[BLYP] IrSrO6I (P312): calculated energy band gap = 0.20 eV
[BLYP] LiAlO2 (lithium aluminium oxide) (I-42d), on the lattice of LiGaO2: calculated energy band gap = 5.03 eV
[DSH] AgNa2Cl3 (I4/mmm): calculated energy band gap = 5.51 eV
[optB88-vdW] PtPdTiTe3Se3 (R3) (remark: doubtful: the gap is so narrow that the bands may be crossed or inverted): calculated energy band gap = 0.03 eV
[HSE12s+SOC] Co2ZrLaSi2 (P-3m1), -3% biaxial strain in the (0001) plane: calculated energy band gap = 0.00 eV
[r2SCAN0] InGa2AlSbP3 (Pm): calculated energy band gap = 1.90 eV
[WC] Sn2Mg2Sr (I4/mmm): calculated energy band gap = 0.00 eV
[r2SCAN+D3(BJ)] CO2 (Pna21): calculated energy band gap = 8.27 eV
[PBEsol] SnLi2K2Te4 (Fmm2), +3.6% biaxial strain in the (001) plane, other dimensions held: calculated energy band gap = 1.04 eV
[MS2] CaZnAgSi2 (I-4m2): calculated energy band gap = 0.00 eV
[evGW0@r2SCAN] ZnCd2MgSe4 (Cm): calculated energy band gap = 2.36 eV
[LDA] Al3GaN3As (P3m1), -0.8% biaxial strain in the (0001) plane: calculated energy band gap = 0.00 eV
[r²SCAN] Al2GaN2P (P3m1): calculated energy band gap = 0.00 eV
[HSE06] Ca3STe2 (P-3m1): calculated energy band gap = 2.23 eV
[r²SCAN] TiZr4TaN6 (P4mm): calculated energy band gap = 0.00 eV
[PBEsol+D3(BJ)] PNO2F6 (C2/m): calculated energy band gap = 2.92 eV